r2SCAN+rVV10 predicts that Tl2CaGeCl6 (R-3, No. 148) has an electron density of states mass of 1.2 m_e, an effective density of conduction states at 300 K of 3.5e+19 per cm³, a distance to the next conduction band of 0.17 eV, a hole mass of 1.6 m_e, a hole density of states mass of 1.4 m_e and an effective density of valence states at 300 K of 4.3e+19 per cm³. r2SCAN gives K3Sm2ErO6 (C2/m, No. 12) an electron density of states mass of 1.4 m_e, an effective density of conduction states at 300 K of 4.3e+19 per cm³, a distance to the next conduction band of 0.70 eV, a hole mass of 2.5 m_e, a hole density of states mass of 4.8 m_e and an effective density of valence states at 300 K of 2.6e+20 per cm³.